Simulation summary

crystal & space group & functional & calculated band gap Eg [eV] \\
\hline
mercury tetraborate (HgB₄O₇) & Pmn2₁ & DFT (r2SCAN) & 2.39 \\
MgCd₂ZnGe₄N₈ & P1 & HSE06+D3 & 3.09 \\
RuC₂O₂I₂ & C2/c & r2SCAN+rVV10 & 2.34 \\
KTi₅As₆ & R-3m & DFT (r2SCAN) & 0.00 \\
Sr₂₃CePoTe₇O₄₈ & P-1 & r2SCANh & 3.62 \\
MgCdS₂ & R-3m & hybrid DFT (HSE06) & 2.42 \\
Ga2Al4CrV4SiO24 & P1 & DFT (r2SCAN) & 1.66 \\
ZrCoGaAl4 & P4/mmm & DFT (r2SCAN) & 0.00 \\
MgSi₂O₅ & Ima2 & HSEsol & 6.64 \\
CrTiO₅ & Pnma & DFT (r2SCAN) & 2.27 \\
Hf₂ZrTa₂FeOs₆Ir₃Al₅ & P1 & DFT (r2SCAN) & 0.56 \\
Cu16Zn8ThGe7S32 & P-42m & B3LYP & 1.71 \\